Calculated properties

According to ωB97M-V/C-PCM//B3LYP-D4, the aqueous HO2⁻ etch step that breaks the Si-O bond of the SiO2 model cluster Si(OH)3-OSi(OH)3 but not the etchant's O-O bond (1 M etchant, 3 more waters treated explicitly, associative channel) (remark: this method missed its lab check; the change with temperature is unreliable) has a lg(k/s⁻¹) per bond from Eyring theory at 80 °C and c(etchant) = 1 mol/L of 4.1.